Crystal & Case & Functional & Remark & Result \\
\hline
hydrolytic cleavage of Si-O in Si(OH)₃-OH facilitated by H₃PO₄, in water & associative pathway, second alternative to the lowest one located, 3 additional explicit waters, etchant concentration 1 mol/L & ωB97M-V/C-PCM//B3LYP-D4 & this method missed its lab check & Gibbs energy barrier at 25 °C (largest rise from the reactants or any minimum reached first) 94.2 kJ/mol \\
the aqueous oxidation of the Si-Si bond of SiH2-SiH2 in the ring SiH2(SiH2)5 (a cluster model of amorphous silicon) by H2O2 & 3 further explicit waters, etchant at 1 mol/L, an alternative to the lowest path found, multistep oxidation & LC-ωPBE-D3(BJ)/SMD//B3LYP-D4 & this method missed its lab check & Gibbs energy barrier at 25 °C (largest rise from the reactants or any minimum reached first) 152.8 kJ/mol \\
H₂PO₄⁻-mediated Si–N bond breaking in the Si(NHSiH₃)₂(NH₂)-NHSiH₃ cluster model of silicon nitride in water & 3 extra explicit H2O, [etchant] = 1 M, associative pathway & PBE0-D3(BJ)/SMD//B3LYP-D4 & this method missed its lab check; ωB97M-V's Si-N barriers are far below those from measured etch rates & Gibbs energy barrier at 25 °C (largest rise from the reactants or any minimum reached first) 36.0 kJ/mol; log10 of the Eyring rate per bond in s⁻¹ (25 °C, 1 mol/L of etchant) 6.5 \\
Si–O bond cleavage in Si(OH)₃-OSn(OH)₃ (tin silicate cluster model) by HF in aqueous solution & 3 extra explicit H2O, [etchant] = 1 M, associative pathway & PBE0-D3(BJ)/SMD//B3LYP-D4 & this method missed its lab check; the metal has fewer neighbors than in many solids, so may react far more easily than its film; the metal may hold too few waters; forms with a further bridge, which can be much lower, were left out & Gibbs energy barrier at 25 °C (largest rise from the reactants or any minimum reached first) 46.3 kJ/mol; log10 of the Eyring rate per bond in s⁻¹ (25 °C, 1 mol/L of etchant) 4.7 \\
the aqueous cleavage of the Si-Si bond of SiF3-SiH(SiH3)2 (a cluster model of silicon) by HF & 3 further explicit waters, etchant at 1 mol/L, an alternative to the lowest path found, associative path & PBE0-D3(BJ)/SMD//B3LYP-D4 & this method missed its lab check & Gibbs energy barrier at 25 °C (largest rise from the reactants or any minimum reached first) 91.1 kJ/mol \\
the aqueous cleavage of the Si-N bond of SiF3-N(CH3)SiH3 (a cluster model of SiCN) by H3PO4 & 3 further explicit waters, etchant at 1 mol/L, associative path & ωB97M-V/C-PCM//B3LYP-D4 & this method missed its lab check; rough, as its top isn't a saddle; ωB97M-V's Si-N barriers are far below those from measured etch rates & Gibbs energy barrier at 25 °C (largest rise from the reactants or any minimum reached first) 51.6 kJ/mol; log10 of the Eyring rate per bond in s⁻¹ (25 °C, 1 mol/L of etchant) 3.8 \\
Ge–H bond cleavage in the germanium cluster model GeH(GeH₃)₂-H by NH₂O⁻ in aqueous solution & 3 extra explicit H2O, [etchant] = 1 M, associative pathway & LC-ωPBE-D3(BJ)/SMD//B3LYP-D4 & this method missed its lab check; ωB97M-V's barriers for Ge and SiGe are far above those from measured etch rates & Gibbs energy barrier at 25 °C (largest rise from the reactants or any minimum reached first) 125.3 kJ/mol; log10 of the Eyring rate per bond in s⁻¹ (25 °C, 1 mol/L of etchant) -9.2 \\
Si-N cleavage reaction in the SiN_x wet etch by aqueous H₃PO₄ (model cluster SiF₃-N(SiH₃)₂) & no explicit water beyond the model, etchant concentration 1 mol·L⁻¹, associative mechanism & DLPNO-CCSD(T)/CBS//B3LYP-D4 plus ωB97M-V/SMD solvation & this method missed its lab check; ωB97M-V's Si-N barriers are far below those from measured etch rates & Gibbs energy barrier at 25 °C (largest rise from the reactants or any minimum reached first) 54.0 kJ/mol; log10 of the Eyring rate per bond in s⁻¹ (25 °C, 1 mol/L of etchant) 3.3 \\
aqueous Si-Si cleavage reaction between HF and the SiH(SiH₃)₂-SiH₃ cluster model of silicon & 4 added explicit waters, c(etchant) = 1 mol/L, direct no-adduct path instead of the lowest path located & PBE0-D3(BJ)/SMD//B3LYP-D4 & this method missed its lab check & Gibbs energy barrier at 25 °C (largest rise from the reactants or any minimum reached first) 131.0 kJ/mol \\
aqueous cleavage of the Si-H bond of SiH2(CH3)-H (a cluster model of hydrogen-rich SiC or SiCO) by F⁻ & 3 extra explicit H2O, [etchant] = 1 M, associative pathway & ωB97M-V/C-PCM//B3LYP-D4 & this method missed its lab check & Gibbs energy barrier at 25 °C (largest rise from the reactants or any minimum reached first) 105.8 kJ/mol; log10 of the Eyring rate per bond in s⁻¹ (25 °C, 1 mol/L of etchant) -5.7 \\
the aqueous cleavage of the Ge-O bond of GeF3-OSi(OH)3 (a cluster model of a silicate of Ge) by HF with H3O⁺ & 3 further explicit waters, etchant at 1 mol/L, its parts already together, a second alternative to the lowest path found, associative path & ωB97M-V/C-PCM//B3LYP-D4 & this method missed its lab check; rough, as a constrained structure stands in for a saddle & Gibbs energy barrier at 25 °C (largest rise from the reactants or any minimum reached first) 38.8 kJ/mol \\
aqueous-phase hydrolysis of the Zr-O linkage by H₃O⁺ in the Zr(OH)₃-OZr(OH)₃ cluster representing ZrO₂ & reactants plus 2 explicit H2O, etchant conc. 1 M, hydrolysis route & LC-ωPBE-D3(BJ)/SMD//B3LYP-D4 & this method missed its lab check; the metal has fewer neighbors than in many solids, so may react far more easily than its film; the metal may hold too few waters; ωB97M-V's barriers on metals are below measured ones; forms with a further bridge, which can be much lower, were left out & Gibbs energy barrier at 25 °C (largest rise from the reactants or any minimum reached first) 46.4 kJ/mol; log10 of the Eyring rate per bond in s⁻¹ (25 °C, 1 mol/L of etchant) 4.7 \\
the aqueous cleavage of the Si-H bond of SiH(GeH3)(OH)-H (a cluster model of SiGe) by F⁻ & 3 further explicit waters, etchant at 1 mol/L, associative path & r2SCAN-D4/SMD//B3LYP-D4 & this method missed its lab check; rough, as its top isn't a saddle & Gibbs energy barrier at 25 °C (largest rise from the reactants or any minimum reached first) 70.1 kJ/mol; log10 of the Eyring rate per bond in s⁻¹ (25 °C, 1 mol/L of etchant) 0.5 \\
aqueous cleavage of the Ge-O bond in Ge(GeH₃)(OH)₂-OGeH₃ (cluster model of germanium's native oxide) by HCl & explicit solvation by 3 extra waters, 1 molar etchant in preassociated form, associative channel & r2SCAN-D4/SMD//B3LYP-D4 & this method missed its lab check & Gibbs energy barrier at 25 °C (largest rise from the reactants or any minimum reached first) 24.5 kJ/mol; log10 of the Eyring rate per bond in s⁻¹ (25 °C, 1 mol/L of preassociated etchant) 8.5 \\
the aqueous oxidation of the Si-H bond of Si(SiH3)3-H (a cluster model of silicon) by HO2⁻ & 1 further explicit water, etchant at 1 mol/L, multistep oxidation & r2SCAN-D4/SMD//B3LYP-D4 & this method missed its lab check; with so few waters the barrier may be far off & Gibbs energy barrier at 25 °C (largest rise from the reactants or any minimum reached first) 33.1 kJ/mol; log10 of the Eyring rate per bond in s⁻¹ (25 °C, 1 mol/L of etchant) 7.0 \\
H₃PO₄-induced splitting of Si(CH₃)₃-NHSiH₃ (SiCN model cluster) at its Si–N bond with H₃O⁺ as co-reactant under aqueous conditions & microsolvated by 3 additional H2O, c(preassociated etchant) = 1 mol/L, direct path without an adduct & PBE0-D3(BJ)/SMD//B3LYP-D4 & this method missed its lab check; ωB97M-V's Si-N barriers are far below those from measured etch rates & Gibbs energy barrier at 25 °C (largest rise from the reactants or any minimum reached first) 36.8 kJ/mol; log10 of the Eyring rate per bond in s⁻¹ (25 °C, 1 mol/L of preassociated etchant) 6.3 \\